{"formula": "InP(110)/cubic CdSe(110) stack", "xc": "HSE", "remark": "this method missed its lab check", "CBM of InP relative to CdSe [eV]": 0.41}
{"formula": "InP(110)/AlSb(110) stack", "xc": "r2SCAN+rVV10 with HSE06 band edges", "remark": "this method missed its lab check", "CBM of InP relative to AlSb [eV]": -0.86}
{"formula": "ZnTe(100)/cubic CdS(100) stack, fit 2", "xc": "HSE", "remark": "this method missed its lab check", "CBM of ZnTe relative to CdS [eV]": 1.37}
{"formula": "CuInTe2(110)/GaSb(110) stack", "xc": "r2SCAN+rVV10", "remark": "this method missed its lab check", "CBM of CuInTe2 relative to GaSb [eV]": -0.15}
{"formula": "BeTe(110)/AlAs(110) stack", "xc": "r2SCAN+rVV10 with dielectric-dependent hybrid r2SCAN band edges", "remark": "this method missed its lab check", "CBM of BeTe relative to AlAs [eV]": 0.71}
{"formula": "F-43m GaP(100) on F-43m AlP(100), fit 2", "xc": "r2SCAN+rVV10", "remark": "this method missed its lab check", "CBM of GaP relative to AlP [eV]": 0.50}
{"formula": "F-43m ZnTe(110) on I-42d CuGaTe2(110)", "xc": "HSE", "remark": "this method missed its lab check", "CBM of ZnTe relative to CuGaTe2 [eV]": 0.40}
{"formula": "CuInS2(110)/GaP(110) stack", "xc": "r2SCAN+rVV10 with HSE06 band edges", "remark": "this method missed its lab check", "CBM of CuInS2 relative to GaP [eV]": -1.11}